{"formula": "Cu4NH", "sg": "P-43m, No. 215", "case": "(001) biaxial strain, ε = -2.4%", "xc": "DFT (PBEsol)", "volume [Å³/atom]": 10.5}
{"formula": "Zn2MgBr6", "sg": "P-3m1, No. 164", "xc": "PET-OMAD-S (machine-learned potential)", "lowest optical-branch frequency at the BZ center (negative for an imaginary mode) [cm⁻¹]": -124.7}
{"formula": "Mo3C2Si", "sg": "P63/mmc, No. 194", "xc": "PW91", "remark": "doubtful: it includes the strain energy of another functional's geometry", "enthalpy of formation [eV atom⁻¹]": -0.05}
{"formula": "LiMnVF6", "sg": "P42nm", "case": "-0.75% biaxial strain in the (110) plane", "xc": "DFT (PBEsol)", "calculated electronic band gap [eV]": 0.00}